First-principles data

SiH₂I₂(ads) → SiHI₂(ads) + H(ads) on Si-terminated tetragonal WSi₂(112), CH₃-precovered at 4.8 nm⁻², surface cell area 1.24 nm² by harmonic transition-state theory on rev-vdW-DF2 (remark: this method missed its lab check on clean surfaces' barriers; the surface itself rearranges; the layer rearranges into a higher form than its reference, and a lower one may exist) => log10 of the forward rate coefficient in s⁻¹ at 200 °C 1.9, log10 of the forward rate coefficient in s⁻¹ at 300 °C 3.8, log10 of the forward rate coefficient in s⁻¹ at 400 °C 5.1, log10 of the reverse reaction rate per site in s⁻¹ at unit coverages and 300 °C 2.1, log10 of the reactive sticking probability at 300 °C, assuming no blocking by the layer -10.6
a-GaZnO (Ga:Zn = 1:5), O atom (bonded to 3 Zn; to 4 Zn without the defect; 3.50 Å from the defect) at an O vacancy (charge +2; the missing O was bonded to 1 Ga and 3 Zn; nearest metals Zn at 2.0 Å, Zn at 2.4 Å, Zn at 2.6 Å, Ga at 2.6 Å and Zn at 3.0 Å) by r2SCAN meta-GGA (remark: not checked against measurements; a learned potential made the glass; without the cell's charged background, about 0.2 eV higher per unit of positive charge; with the core hole its sign may differ) => initial-state ΔBE(O 1s) vs. the O mean in the defect-free film -0.83 eV, O 1s binding energy shift without final-state effects, relative to the same atom in the absence of the defect -0.56 eV